First-principles data

According to r2SCAN, tetragonal Cu4Ag3 [No. 139] has a B0 of 128 GPa.
According to r2SCAN+rVV10, C14H9Cu2N5S2 [P-1] has an average Cu Bader charge of 0.71 e, an average C Bader charge of 0.28 e, an average N Bader charge of -1.35 e, an average H Bader charge of 0.12 e and an average S Bader charge of 0.12 e.